Computed values

* monoclinic WB (tungsten monoboride) [#15], Se_B defect, 1 in 14: DFT (PBEsol) mean density of states in a window of roughly ±0.4 eV centred on E_F 0.384 states/eV per atom
* tetragonal Ga3ZnTi12 [#123], neutral V_Ti defect (site 2 of 5), 32-atom cell: DFT (r2SCAN) mean density of states in a window of roughly ±0.4 eV centred on E_F 1.059 states/eV per atom
* triclinic Pd5Pt4Ge4 [#2], neutral V_Ge defect, 26-atom cell: hybrid DFT (HSE06) mean density of states in a window of roughly ±0.4 eV centred on E_F 0.322 states/eV per atom
* trigonal W3TaSSe7 [#156]: rev-vdW-DF2 mean density of states in a window of roughly ±0.4 eV centred on E_F 0.212 states/eV per atom